We ran HSEsol on K2TlLi3I3Br3 (#8) (remark: doubtful: it includes the strain energy of another functional's geometry) and found that its enthalpy of mixing ΔH_mix from the R3m end members TlLiIBr and KLiIBr is -0.873 meV/atom.